DFT results

formula & symmetry & case & functional & result \\
\hline
24H-CdI₂ & P3m1 & sheet, 1 layer & PBE0@PBE & conduction band minimum below the vacuum level 3.22 eV \\
zinc-blende SnC & F-43m & (110) surface, 5.4 Å film, hydrogen-capped & HSE06@PBE & calculated bandgap energy 3.06 eV \\
Li₂ScInO₄ & I4̄m2 & - & PBEsol & unit-cell parameter a 4.244 Å; unit cell dimension c 9.300 Å; calculated density 4.712 g/cm^3; average distance from each atom to its closest neighbor 2.123 Å; min. internuclear distance 2.115 Å \\
HfSnSe₂Te₂ & Pm & - & LDA & DOS near EF (about ±0.2 eV) 0.269 states/eV per atom \\